First-principles data

compound & system & theory & remark & result \\
\hline
gaseous Nb(OEt)3 & name: triethoxoniobium & G0W0@ωB97X-D3(BJ)//ωB97X-D3(BJ) & not checked against measurements & binding energy of occupied level 1, counted from the highest, with levels of like energy grouped 5.6 eV; binding energy of occupied level 2, counted from the highest, with levels of like energy grouped 10.3 eV; binding energy of occupied level 3, counted from the highest, with levels of like energy grouped 10.5 eV; binding energy of occupied level 4, counted from the highest, with levels of like energy grouped 11.0 eV; binding energy of occupied level 5, counted from the highest, with levels of like energy grouped 11.0 eV; binding energy of occupied level 6, counted from the highest, with levels of like energy grouped 13.4 eV \\
Be substituting for Ti in amorphous Ti$_{35}$Al$_{15}$N$_{50}$ & mean over sites & RPBE on r²SCAN geometries & not checked against measurements; a learned potential made the glass & site-substitution energy against elemental bulk Be and Ti 1.20 eV \\
P21/c HfO$_2$ with 6.25% of the cations replaced by Sr and 12.5% by Nb & stress-free, one quasi-random Hf26Nb4Sr2O64 cell & r²SCAN+rVV10 & - & average AIM (Bader) charge of Nb 2.86 e; average AIM (Bader) charge of Hf 2.72 e; average AIM (Bader) charge of Sr 1.58 e; average AIM (Bader) charge of O -1.33 e \\
Zr diffusion along the coincidence interface of Ir(111) with Ti-terminated TiN(111) & matched at 16:13 surface cells, rotated by 13.9°, TiN strained by 0.8% and 0.8% & RPBE & the same calculation in r2SCAN missed its lab check; an idealized interface; metastable, as the host can rebuild around the defect & Arrhenius activation energy for diffusion along [$\bar{1}$01], including any point-defect formation term 3.32 eV; Arrhenius activation energy for diffusion along [1$\bar{2}$1], including any point-defect formation term 3.32 eV; activation energy in the easiest direction minus the bulk value -0.53 eV; ΔQ + E$_{seg}$ for the direction of lowest activation energy, with ΔQ = Q$_{gb}$ − Q$_{bulk}$ -0.53 eV \\